[GGA-PBEsol] HfSiC2 (P6_3mc), neutral silicon-on-carbon antisite defect (next to 1 Hf and 3 Si), 32-atom supercell, referenced to the pure elements: formation enthalpy = 0.74 eV
[LDA] WNbS4, neutral niobium vacancy in a sheet, 36-atom supercell, referenced to the pure elements: formation enthalpy = 7.26 eV
[PET-MAD-S 1.6 (machine-learned potential)] VAlC2 (P3m1), neutral aluminum-on-vanadium antisite defect (5-fold site), 32-atom supercell, referenced to the pure elements: formation enthalpy = 1.35 eV
[GGA-PBEsol] SnSi3Ge4 (Pmm2), neutral Si vacancy (site 2 of 2), 32-atom cell, from the pure elements: formation enthalpy = 2.31 eV
[PET-OMat-S (machine-learned potential)] VNbTaN3 (Amm2), neutral vanadium-on-tantalum antisite defect, 30-atom supercell, referenced to the pure elements: formation enthalpy = 0.05 eV
[GGA-PBEsol] CdTe (cadmium(II) telluride) (I-4m2), neutral cadmium vacancy, (001) biaxial strain ε = +0.75%, 32-atom cell, Te-rich limit: formation enthalpy = 1.56 eV
[AM05] zinc-blende CdS (F-43m), neutral Cd vacancy, 32-atom cell, S-rich: formation enthalpy = 2.73 eV
[revPBE] Cs2HfF6 (caesium hexafluorohafnate) (P-3), neutral fluorine vacancy, 27-atom supercell, referenced to the pure elements (remark: doubtful: it includes the strain energy of another functional's geometry): formation enthalpy = 6.25 eV
[GGA-PBEsol] Mg8Ca3Sr (P3m1), neutral calcium vacancy (next to 4 Ca and 12 Mg), 36-atom supercell, referenced to the pure elements: formation enthalpy = 1.75 eV
[LDA] ZrSnTe4 (P2/m), neutral Sn interstitial, 24-atom cell, from the pure elements (remark: doubtful: it includes the strain energy of another functional's geometry): formation enthalpy = -0.25 eV
[PET-MAD-S 1.6 (machine-learned potential)] CdLi2SiGe2 (R3m), neutral silicon vacancy, 24-atom supercell, referenced to the pure elements: formation enthalpy = 0.46 eV
[SCAN] hcp yttrium, neutral yttrium interstitial, 36-atom supercell, referenced to the pure elements (remark: doubtful: it includes the strain energy of another functional's geometry): formation enthalpy = 2.98 eV
[LDA] Si9Ge3N16 (P1), neutral nitrogen vacancy (site 8 of 16), 28-atom supercell, referenced to the pure elements: formation enthalpy = 6.01 eV
[GGA-PBEsol] Y2PCl3 (P4/mmm), neutral phosphorus interstitial, 24-atom supercell, referenced to the pure elements: formation enthalpy = 2.10 eV
[PBE+D3(BJ)] PbSiC2 (R3m), neutral Pb-on-Si antisite, under -1% of biaxial strain in the (0001) plane (on the ordered crystal's own axes), 28-atom cell, from the pure elements (remark: doubtful: it includes the strain energy of another functional's geometry): formation enthalpy = 2.65 eV
[r²SCAN] enargite-type copper(I) tetrathiophosphate, neutral hydrogen interstitial defect, 32-atom supercell, referenced to the pure elements: formation enthalpy = 1.52 eV
[GGA-PBE] ZrTi2 (P6/mmm), neutral Ti-on-Zr antisite, 36-atom cell, Zr-rich (remark: doubtful: it includes the strain energy of another functional's geometry): formation enthalpy = -0.26 eV
[PET-OMAD-S (machine-learned potential)] PdRuSi4 (R-3m), neutral ruthenium vacancy, 24-atom supercell, referenced to the pure elements: formation enthalpy = 2.09 eV
[SevenNet-0 (machine-learned potential)] β-GaS (P63/mmc), neutral S-on-Ga antisite, 32-atom cell, S-rich (remark: doubtful: it includes the strain energy of another functional's geometry): formation enthalpy = 1.44 eV
[MACE-MPA-0 (machine-learned potential)] hexagonal lanthanum oxysulphide, neutral oxygen vacancy, 30-atom supercell, referenced to the pure elements: formation enthalpy = 6.26 eV
[optB86b-vdW] CrNbHfN3 (P3m1), neutral hafnium vacancy, 24-atom supercell, referenced to the pure elements (remark: doubtful: it includes the strain energy of another functional's geometry): formation enthalpy = 2.71 eV
[GGA-PBEsol] Pt2GeSi (P4mm), neutral Si-on-Ge antisite, 32-atom cell, from the pure elements: formation enthalpy = -0.61 eV
[SCAN] WTi7C4 (R3m), neutral carbon interstitial, 24-atom supercell, referenced to the pure elements (remark: doubtful: it includes the strain energy of another functional's geometry): formation enthalpy = -2.35 eV
[PET-MAD-S 1.6 (machine-learned potential)] Sn3C2Ge (I-4m2), neutral carbon vacancy, 30-atom supercell, referenced to the pure elements: formation enthalpy = -0.95 eV